First-principles data

compound; symmetry; system; theory; formation energy [eV]
Ag2In3Bi; Fmm2; Vac_Bi^{×} center, 36-atom cell, from the pure elements; DFT (PBEsol); 0.6